DFT results

Task: estimate the r²SCAN+rVV10 result for In2SbP(2 1 1) surface (space group I-42d, #122).
Answer: surface energy 0.74 J/m²

Task: estimate the G0W0 with the Bethe-Salpeter equation (from r²SCAN) result for CaSiTeO6 (space group P312, #149).
Answer: energy of the lowest direct exciton by G0W0 and the Bethe-Salpeter equation 5.73 eV and computed binding energy of the exciton that the optical gap counts 1.17 eV

Task: estimate the r²SCAN+rVV10 result for Li4OI2 (space group I4/mmm).
Answer: volume 18.3 Å³ per atom

Q: What does r²SCAN+rVV10 give for the (1 5 0) face of ScGe2 (scandium digermanide) (space group Cmcm, #63)?
A: The surface energy is 1.32 J/m².